Cd1 I8 Pb3 (space group P63mc) | HSE06+D3 | energy of formation: -0.7 eV per atom
Hf5 Mg3 O13 (space group P-1) | r2SCAN meta-GGA | energy of formation: -3.5 eV per atom
Cd2 Pt1 Th6 (space group P-62m) | r2SCAN meta-GGA | energy of formation: -0.3 eV per atom
In4Se3S3 (space group I-4m2) | r2SCAN+rVV10 | energy of formation: -0.7 eV per atom
Cd16 In1 N1 Te31 Zn15 (space group Cm) | HSEsol | energy of formation: -0.5 eV per atom
GaAlTe2 (space group C2/c) | r2SCAN meta-GGA | energy of formation: -0.3 eV per atom
La7 Se10 (space group P-1) | r2SCAN meta-GGA | energy of formation: -2.3 eV per atom
As2 Ca2 Sr3 Te2 (space group R-3m) | r2SCAN+rVV10 | energy of formation: -1.7 eV per atom
Ba2 O6 Sc1 W1 (space group Fm-3m) | r2SCAN meta-GGA | energy of formation: -3.2 eV per atom
Hf3 N4 (space group Pbam) | r2SCAN meta-GGA | energy of formation: -1.8 eV per atom
Ge2 Hf1 Sb1 Te1 Zr1 (space group P4/nmm) | r2SCAN+rVV10 | energy of formation: -0.7 eV per atom
Pr3 Rh1 Te4 (space group P32) | r2SCAN+rVV10 | energy of formation: -1.6 eV per atom
C9 Hf2 K1 Ta7 (space group P4/mmm) | r2SCAN meta-GGA | energy of formation: -0.6 eV per atom
Ni4 Pr1 Ru1 (space group Cmmm) | r2SCAN meta-GGA | energy of formation: -0.1 eV per atom
Mg6 Mo1 O32 Te3 Zn14 (space group C2) | HSE06 hybrid DFT | energy of formation: -1.7 eV per atom
Li1 Os4 Ta3 (space group I41/amd) | r2SCAN meta-GGA | energy of formation: -0.4 eV per atom